CaS<sub>3</sub>Si (Pm-3m) was studied in HSE, where its DOS near E<sub>F</sub> (about ±0.2 eV) equals 0.310 states/eV per atom, its Hill-averaged shear modulus G<sub>H</sub> equals 45.90 GPa, its polycrystalline Young's modulus (Hill) equals 115.9 GPa, its second-order elastic constant C<sub>11</sub> equals 135.5 GPa, its second-order elastic constant C<sub>12</sub> equals 54.41 GPa and its second-order elastic constant C<sub>44</sub> equals 49.86 GPa.

Within LDA (VWN), RuPt6Ni (P4/mmm) is found to have a net magnetic moment μ of 0.05 μB per atom.

Within r²SCAN, SnReS$_4$ (C2/m) (at the lattice parameters of SnReSe$_4$) is found to have a DOS near E<sub>F</sub> (about ±0.2 eV) of 0.378 states/eV per atom, a spin polarization P close to the Fermi level of 46.71 % and a maximum spin magnetic moment on a single atom of 1.915 μ_B.

TaHf6 (I4/mmm) was studied in GGA-PBEsol, where its compression modulus equals 116 GPa.

Bi<sub>2</sub>NiRuTi<sub>2</sub> (I-42d) was studied in SevenNet-0 (machine-learned potential), where its second-order elastic constant C<sub>44</sub> equals 10.95 GPa, its Poisson's ratio ν<sub>H</sub> in the Hill approximation equals 0.432, its longitudinal wave velocity of the polycrystalline aggregate equals 3.608 km s⁻¹, its transverse wave speed c<sub>T</sub> in a polycrystalline solid equals 1.250 km s⁻¹ and its θ<sub>D</sub> from elastic constants equals 156.5 K.

Within optPBE-vdW, YCrFeCoC (Pmmm) (-4.5% biaxial strain in the (001) plane) is found to have a calculated bandgap of 0.00 eV.

CaEuMg4Cu4 (P-1) was studied in PET-OMat-S (machine-learned potential), where its V/N equals 21.7 Å³ per atom.

Within r²SCAN, O<sub>8</sub>VW<sub>3</sub> (Pmmn) is found to have a density ρ of 9.342 g/cm3, a mean nearest-neighbor separation of 1.954 Å, a unit cell dimension a of 6.814 Å, a unit cell dimension b of 6.843 Å and a cell parameter along the c axis of 5.569 Å.